Calculated properties

Compound  Symmetry  Theory  Remark  Result
orthorhombic ScGe(010)/cubic ScPtSb(110) stack, lattice match 2  -  r²SCAN+rVV10 with HSE06 band edges  this method failed a lab check: a barrier's change between two metals on one substrate  n-type SBH 0.859 eV; p-type SBH -0.0815 eV
Fm-3m RbI(100) on P42/mnm SnO2(110)  -  r²SCAN+rVV10  -  work of separation (WoS) 0.547 J m-2; shortest nearest-neighbour distance across the interface 2.64 Å; interfacial dipole -1.89 eV
Pm-3m MgAg(100) on Pnma TiSi(210)  -  r²SCAN+rVV10  -  work of separation (WoS) 1.90 J m-2; shortest nearest-neighbour distance across the interface 2.43 Å; work function of the film minus that of the substrate -0.219 eV
SrCa2O3  Immm  DFT-HSE06  -  calculated band-gap energy 5.06 eV